C (space group Fd-3m), Mg on C's site next to Si on C's site, charge +1, spin 1/2, about Cs symmetry, nucleus: C with 3 C at 1.52 to 1.53 Å and 1 Si at 1.82 Å, 4.18 Å from the atom with the most spin by r²SCAN on HSE06 geometries (remark: probably depends on the cell's size; in a test radical the isotropic part was over 25% off the all-electron value) → ¹³C isotropic hyperfine parameter a_iso 19.8 MHz, b(¹³C) (where A∥ = a + 2b) 9.17 MHz
zinc-blende SiC, platinum dopant on a silicon site, 3C polytype, charge 0, spin 1, about Cs symmetry, nucleus: C with 4 Si at 1.88 to 1.89 Å, 4.78 Å from the atom with the most spin, mean of 4 alike by r²SCAN on HSE06 geometries (remark: the ground state is unsure; in a test radical the isotropic part was over 25% off the all-electron value) → ¹³C isotropic hyperfine parameter a_iso 11.8 MHz, b(¹³C) (where A∥ = a + 2b) 1.53 MHz